Calculations on Cu (shear strain of +5.4% between the [001] and [110] directions) with rSCAN (remark: doubtful) yield a strain energy per atom of 9.331 meV per atom.
Calculations on Al₂Ca₃Te₆ in No. 146 (-1% (0001) biaxial strain) with PBEsol+D3 yield a strain energy per atom of 1.446 meV per atom and a mean in-plane stress (negative in compression) of -0.575 GPa.
With LAK, we obtain for GaN (shear strain of +4.5% between the [11̄00] and [112̄0] directions) a strain energy per atom of 9.492 meV per atom and a shearing stress of 5.563 GPa.
Calculations on MgGeP₂O₈ in No. 12 (uniaxially strained by -2% along [001]) with SevenNet-0+D3(BJ) (machine-learned potential) yield a strain energy per atom of 1.537 meV per atom and a uniaxial stress σ (positive in tension) of -2.370 GPa.
Calculations on rutile SnO2 in P42/mnm (+2.4% uniaxial strain along [001]) with rigid-ion Morse (force field) yield a strain energy per atom of 7.238 meV per atom and a uniaxial stress σ (positive in tension) of 8.007 GPa.
With rev-vdW-DF2, we obtain for 3R-WS₂ (+3% (0001) biaxial strain) a strain energy per atom of 27.07 meV per atom and a mean in-plane stress (negative in compression) of 7.839 GPa.
With DFT (PBEsol), we obtain for tetragonal SiS₂ (-0.8% (110) biaxial strain) a strain energy per atom of 0.540 meV per atom and a mean in-plane stress (negative in compression) of -0.447 GPa.
Calculations on Ni₃CoLa₄Ca₂ in No. 8 (-1% (001) biaxial strain) with PET-OMat-S (machine-learned potential) yield a strain energy per atom of 1.073 meV per atom and a mean in-plane stress (negative in compression) of -0.648 GPa.